Simulation summary

formula; space group; method; rms vibrational amplitude of germanium along a single axis at 298 K with the HSE06 hybrid functional [Å]; Ge phonon band center from HSE06 [1/cm]
antifluorite Mg2Ge; -; harmonic phonons in HSE06 (as a correction to r2SCAN's); 0.0845; 150
wurtzite-stannite Cu2CdGeS4; Pmn21; harmonic phonons in HSE06 (as a correction to r2SCAN's); 0.0869; 213